crystal & space group & system & method & result \\
\hline
Mo$_3$S$_4$ (molybdenum sulfide) & #148 & (10$\bar{1}$1) surface, sites: 1 & RPA, on RPBE's structures & hydrogen adsorption energy in the random phase approximation 0.13 eV; ΔE$_{ads}$ of CO at the RPA level -1.05 eV; E$_{ads}$(H) − E$_{ads}$(CO) (RPA) 1.19 eV \\
Sr3Ga2As4 & C2/c & - & HSEsol & theoretical electronic band gap 1.31 eV \\